Calculated properties

| compound | space group | case | functional | lowest zone-center optical phonon frequency (negative if imaginary) [cm^-1] |
|---|---|---|---|---|
| carbon disulfide | P42/mnm | at 2 gigapascals | rVV10 | 78.12 |
| Ta2Nb2Ru5 | Immm | - | GGA-PBEsol | 96.38 |
| LaBi4ScO9 | Cm | - | MACE-MPA-0 (machine-learned potential) | -100.0 |
| Hf3GaC | Cmcm | - | PET-OMat-S (machine-learned potential) | 83.59 |
| In3S4 | C2/m | - | GGA-PBEsol | 60.74 |
| Ni3Ti-type ZrPd3 | - | - | GGA-PBEsol | 76.71 |
| Sc3Cu2Ag3 | P-62m | - | GGA-PBEsol | 84.16 |
| LiCaH3 | Pm-3m | - | PET-OMat-S+D3(BJ) (machine-learned potential) | 313.2 |
| BaSrPt2Ge6 | Amm2 | - | PET-OMAD-S (machine-learned potential) | 73.82 |
| In2GaAl2N5 | I-4m2 | - | PET-OMAD-S (machine-learned potential) | 83.85 |
| plutonium | Fddd | (010) biaxial strain, ε = +1.2% | MACE-MPA-0 (machine-learned potential) | 128.0 |
| CuFePb | P4/nmm | - | r²SCAN | 58.07 |